Calculated properties

When tetragonal Ir3Rh5 (space group P4/mmm) is calculated with r²SCAN, the K_0 is 317 GPa.

We ran HSE on Rb2Pt3S4 (space group Fmmm) and found that its theoretical bandgap is 2.37 eV.

When trigonal ZnC (space group P-3m1) is calculated with HSE, the theoretical bandgap is 0.00 eV.

We ran r2SCAN+rVV10 on orthorhombic ThBaBr6 (space group Pmma) and found that its barycentre of the filled part of the Br 4p band referenced to the valence band edge E_v is -1.74 eV.

We ran r²SCAN on rhombohedral Zn7Ag6 (space group R-3m) and found that its interband part of Im ε(ω) at a photon energy of 0.5 eV is 84, its interband part of Im ε(ω) at a photon energy of 0.75 eV is 62, its interband part of Im ε(ω) at a photon energy of 1 eV is 40, its interband part of Im ε(ω) at a photon energy of 1.25 eV is 38, its interband part of Im ε(ω) at a photon energy of 1.5 eV is 44 and its interband part of Im ε(ω) at a photon energy of 2 eV is 25.

When cubic Pb3TlCs4F12 (space group Im-3m) is calculated with r²SCAN, the mean interband ε″ (800–2500 nm) is 0.86.

We ran r²SCAN on monoclinic CsEuC2O6 (space group C2/c) and found that its depth of the other spin channel's band edge below the valence band maximum is 0.34 eV and its E_CBM(opposite spin) − E_CBM is 4.12 eV.

We ran r2SCAN+U on orthorhombic NpScO3 (space group Pnma) and found that its Sc 3d orbital occupancy per atom is 1.2, its barycentre of the filled part of the Sc 3d band referenced to the valence band edge E_v is -4.72 eV, its Np 6d orbital occupancy per atom is 1.2, its barycentre of the filled part of the Np 6d band referenced to the valence band edge E_v is -4.76 eV, its Np 5f orbital occupancy per atom is 4.2 and its barycentre of the filled part of the Np 5f band referenced to the valence band edge E_v is -0.26 eV.

When monoclinic C2H5ClN6PbS (space group P21/c) is calculated with HSE, the theoretical minimum direct band gap is 4.14 eV, the theoretical band gap in the presence of spin-orbit coupling is 3.77 eV and the theoretical direct gap E_g,dir with spin-orbit coupling included is 3.77 eV.

When monoclinic Ca2Si5N8 (space group Cc) is calculated with r²SCAN, the VB1–VB2 splitting is 0.16 eV.

We ran r²SCAN on LaSc4 (space group I4/m) and found that its mean net atomic charge of La from Bader analysis is -0.18 e.

When orthorhombic Zn10Cu2Mg (space group Fmmm) is calculated with r²SCAN, the width of the hyperbolic region is 0.00 eV and the mean interband ε″ (800–2500 nm) is 72.

When tetragonal InRh2Si2 (space group I4/mmm) is calculated with r²SCAN, the absorption cross section per particle volume (C_abs/V) for a small sphere immersed in water, 400 to 700 nm is 14 μm²/μm³ and the absorption cross section per particle volume (C_abs/V) for a small sphere immersed in water, 700 to 1350 nm is 8.3 μm²/μm³.

We ran r²SCAN on Cu8Zn2Al (space group C2/m) and found that its K_0 is 148 GPa.

When triclinic PtS2Cl6 (space group P-1) is calculated with r2SCAN+rVV10, the mean net atomic charge of Pt from Bader analysis is 0.52 e, the mean net atomic charge of S from Bader analysis is 0.54 e and the mean net atomic charge of Cl from Bader analysis is -0.27 e.

When rhombohedral YLi8O6 (space group R-3) is calculated with HSE, the theoretical bandgap is 0.00 eV.

We ran r²SCAN on Sr2NiCuN (space group P4/mmm) and found that its E_form is -0.34 eV/atom.

When HoRuB2 (space group Pnma) is calculated with r²SCAN, the elastic constant C44 is 140 GPa, the elastic constant C55 is 128 GPa and the elastic constant C66 is 97.0 GPa.

When monetite (CaHPO4) (space group P1) is calculated with r²SCAN, the elastic constant C45 is -1.7 GPa, the elastic constant C46 is 2.9 GPa and the elastic constant C56 is -1.1 GPa.

We ran r²SCAN on the 99Ru Mössbauer spectrum of Y5MgRu4 (space group P4/mmm) and found that its average Mössbauer isomer shift (IS) referenced to ruthenium metal is -0.16 mm/s.

When hexagonal Al2C (space group P63/mmc) is calculated with r²SCAN, the average Bader volume of Al is 7.5 Å³ and the average Bader volume of C is 19.8 Å³.

We ran r²SCAN on orthorhombic Ru3CrV4 (space group Pmmm) and found that its V 3d projected DOS at the Fermi level (states/eV per V atom) is 1.10, its Cr 3d projected DOS at the Fermi level (states/eV per Cr atom) is 0.25 and its Ru 4d projected DOS at the Fermi level (states/eV per Ru atom) is 0.45.

When cubic Fr2RbCmF6 (space group Fm-3m) is calculated with r²SCAN, the electric field gradient V_zz at Fr is 0.00 ×10²¹ V/m², the electric field gradient V_zz at Rb is 0.00 ×10²¹ V/m², the electric field gradient V_zz at Cm is 0.00 ×10²¹ V/m², the electric field gradient V_zz at F is -0.172 ×10²¹ V/m² and the asymmetry parameter η of the F EFG tensor is 0.00.

We ran r²SCAN on tetragonal AlIn4Ag3La2 (space group P-4m2) and found that its real dielectric function ε_1(633 nm) is -2.7 and its Im(ε) at 633 nm is 17.